Q: What does harmonic transition-state theory on r2SCAN+rVV10//rev-vdW-DF2 give for the reaction CH2C(CH2)CH2O* → CH2C(CH2)CHO* + H* on Ru(10-11) (remark: the same calculation in rev-vdW-DF2 missed its lab check on barriers; the saddle is mainly another motion than the bond's breaking)?
A: The log10 of the forward rate constant in s⁻¹ (200 °C) is 8.6, the log10 of the forward rate constant in s⁻¹ (300 °C) is 9.3, the log10 of the forward rate constant in s⁻¹ (400 °C) is 9.8 and the log10 of the backward rate constant in s⁻¹ (300 °C, per site at unit coverages) is 2.4.

Q: What does harmonic transition-state theory on RPBE//rev-vdW-DF2 give for the elementary step SiBr2CH3* → SiBrCH3* + Br* over the silicon-terminated (021) facet of C49-phase TiSi2 (axis convention a < c < b) (remark: no saddle, as the path falls straight to the products)?
A: The log10 of the forward rate constant in s⁻¹ (200 °C) is 9.6, the log10 of the forward rate constant in s⁻¹ (300 °C) is 10.2, the log10 of the forward rate constant in s⁻¹ (400 °C) is 10.6 and the log10 of the backward rate constant in s⁻¹ (300 °C, per site at unit coverages) is 5.4.

Task: estimate the harmonic transition-state theory on optB88-vdW//rev-vdW-DF2 result for Rh(CH2CHCH)(CO)2(ads) → Rh(CO)2(ads) + CH2CHCH(ads) on RhSi(011) with Si termination, MnP structure type, axes b < a < c (remark: the same calculation in rev-vdW-DF2 missed its lab check on barriers).
Answer: log10 of the forward rate constant in s⁻¹ (200 °C) 13.0, log10 of the forward rate constant in s⁻¹ (300 °C) 13.1, log10 of the forward rate constant in s⁻¹ (400 °C) 13.1 and log10 of the backward rate constant in s⁻¹ (300 °C, per site at unit coverages) 8.7

Q: What does harmonic transition-state theory on rev-vdW-DF2 give for the surface reaction Ta(NH3)Cl(a) → Ta(NH3)(a) + Cl(a) on the N termination of ε-TaN(10-11) (remark: this method missed its lab check on barriers)?
A: The log10 of the forward rate constant in s⁻¹ (200 °C) is 6.4, the log10 of the forward rate constant in s⁻¹ (300 °C) is 7.5, the log10 of the forward rate constant in s⁻¹ (400 °C) is 8.2 and the log10 of the backward rate constant in s⁻¹ (300 °C, per site at unit coverages) is 8.1.